* YZrB4 (yttrium zirconium boride) (P6/mmm), (10-13) facet: r²SCAN work function 3.06 eV
* epsilon-cobalt monosilicide, (201) facet, ISPIN = 1: r2SCAN+rVV10 work function 4.95 eV; vs experiment: CoSi (P213): work function 4.87 eV (polycrystal)